First-principles data

Compound; Symmetry; System; Functional; Remark; Result
NaYF4; R-3m; -; DFT-LDA; -; average volume per atom 13 Å3/atom
tungsten(IV) telluride (WTe2); -; 2D sheet, ε_biax = -1.5% in plane; PBE+SOC; doubtful; me* 0.40 mₑ